Simulation summary

We ran r2SCAN molecular dynamics on the recoil ejection of F from the surface of m-HfO2(-111) bearing 2.3 nm⁻² terminal and 2.3 nm⁻² bridging OH, then with F substituted for OH at 3.1 nm⁻² (single trajectory, F bonded to 2 Hf atoms of the slab and 0.81 Å lower than the highest atom, given 7.957 eV of kinetic energy along the outward normal, 1.31 nm² supercell, T = 0 K) and found that its atomic-sphere-projected spin magnetic moment of the fluorine at 6.11 fs into the trajectory is 0.00 μB, its atomic-sphere-projected spin magnetic moment of the fluorine at 12.77 fs into the trajectory is 0.00 μB, its atomic-sphere-projected spin magnetic moment of the fluorine at 18.91 fs into the trajectory is 0.00 μB, its atomic-sphere-projected spin magnetic moment of the fluorine at 27.07 fs into the trajectory is 0.00 μB, its atomic-sphere-projected spin magnetic moment of the fluorine at 35.97 fs into the trajectory is 0.00 μB and its atomic-sphere-projected spin magnetic moment of the fluorine at 44.97 fs into the trajectory is 0.00 μB.
When the recoil ejection of F from the surface of initially clean Mo(110) surface with F at a coverage of 10.7 × 10¹⁴ cm⁻² (outermost F atom with 2 F-Mo bonds to the surface, 5.576 eV recoil along the outward surface normal, 0.84 nm² cell, 0 K, single trajectory) is calculated with r2SCAN molecular dynamics, the atomic-sphere-projected spin magnetic moment of the fluorine at 7.44 fs into the trajectory is 0.00 μB, the atomic-sphere-projected spin magnetic moment of the fluorine at 16.38 fs into the trajectory is 0.00 μB, the atomic-sphere-projected spin magnetic moment of the fluorine at 25.77 fs into the trajectory is 0.00 μB, the atomic-sphere-projected spin magnetic moment of the fluorine at 40.13 fs into the trajectory is 0.45 μB and the atomic-sphere-projected spin magnetic moment of the fluorine at 57.38 fs into the trajectory is 0.56 μB.